DFT results

Compound & Space group & System & Functional & Density of states within about 0.2 eV of the Fermi level [states/eV per atom] & Energy relative to the unstrained cell [meV/atom] & Mean in-plane stress, positive in tension [GPa] \\
\hline
C4SiTa2W & P3m1, trigonal & under biaxial strain of +1.6% in the (0001) plane & r2SCAN & 0.491 & 6.842 & 4.942 \\